DFT results

crystal  symmetry  case  theory  result
YSc2AlN4  #8  +1.5% (100) biaxial strain  DFT (PBEsol)  ΔE vs. the undeformed cell 6.409 meV/atom; mean in-plane normal stress in the tension-positive convention 6.035 GPa
Nb4AsP3  Pmm2  -1.5% uniaxial strain along [010]  SevenNet-l3i5 (machine-learned potential)  ΔE vs. the undeformed cell 2.352 meV/atom; σ (uniaxial, tension positive) -3.005 GPa